Computed values

With PBEsol, we obtain for Si: silicon with 1 B and 1 F added, and 3 Si removed, in charge state −1, structure 28bc4c an energy relative to the starting structure of -0.47 eV.